1. amorphous Ta2O5 with 4.7 OH/nm², reaction [C6H6N]* + HfCl4 → Cl* + [C6H6N]HfCl3 at a full inhibitor layer of aniline (bound by aniline + OH* → C6H6N* + H2O; 3.9 per nm²), less one molecule per cell,, surface cell area 1.27 nm²: r2SCAN+rVV10 (remark: not checked against measurements; in the adsorbed product the ligand only bridges to the surface; one patch of a glass that a learned potential made; the slab has a lower form) reaction energy (from the separated reactants to the adsorbed products) -0.89 eV
2. decomposition of adsorbed SiH3N(C(CH3)(NCH3))(CH3) to adsorbed SiH2N(C(CH3)(NCH3))(CH3) and adsorbed H over the Ru/Si-terminated (110) surface of RuSi in the CsCl structure: optB88-vdW//rev-vdW-DF2 (remark: not checked against measurements) reaction energy (each species adsorbed separately) -0.23 eV
3. amorphous SiO2 with 4.1 OH/nm², reaction [C4H7O2]* + Ru(tmm)(CO)3 → [C4H7O2]Ru(tmm)(CO)2* + CO (Ru(tmm)(CO)3 = tricarbonyl(trimethylenemethane)ruthenium) at a full inhibitor layer of butanoic acid (bound by nPrCOOH + OH* → C4H7O2* + H2O; 3.4 per nm²), less one molecule per cell,, surface cell area 1.45 nm²: ωB97M-V//r2SCAN+rVV10 (remark: not checked against measurements; one patch of a glass that a learned potential made; the slab has a lower form) reaction energy (from the separated reactants to the adsorbed products) 0.39 eV
4. surface reaction Ru(CH3)Cl(CO)3_ads → RuCl(CO)3_ads + CH3_ads over Ru(0001): optB88-vdW//rev-vdW-DF2 (remark: this method puts whole depositions too far uphill) reaction energy (each species adsorbed separately) -0.70 eV
5. CH3CH(CH2)CH3 loss from surface-bound Al(CH3CH(CH2)CH3), with both fragments remaining adsorbed, on Al/Sc-terminated Al3Sc(111): optB88-vdW//rev-vdW-DF2 (remark: this method puts whole depositions too far uphill) reaction energy (each species adsorbed separately) 0.32 eV
6. the reaction SiOH* → OH* + Si* on Mo(321): RPBE//rev-vdW-DF2 (remark: not checked against measurements) reaction energy (each species adsorbed separately) -0.99 eV
7. the reaction Pt(MeCp)* + H* → Pt* + MeCpH* on Pt(111), MeCpH: 1-methylcyclopentadiene: RPBE//rev-vdW-DF2 (remark: this method puts whole depositions too far uphill) reaction energy (each species adsorbed separately) 0.98 eV
8. the reaction acac* + CH3OH* → Hacac* + CH3O* on Ir(111), Hacac: acetylacetone (enol), acac: acetylacetonate: r2SCAN+rVV10//rev-vdW-DF2 (remark: not checked against measurements) reaction energy (each species adsorbed separately) 0.21 eV